Calculated properties

compound; space group; method; formation energy [eV per atom]
Mo₃FeS₄; P1̄; GGA-PBEsol; -0.65